Simulation summary

C6N4 (P21/c), at 8 GPa by HSE06+D3 -> atomic volume 11.4 Å^3/atom